Computed values

[PBEsol] Si: the Si(001) surface with 1 Al and 3 H added, structure 28f723: E_rel (start = 0) = -1.73 eV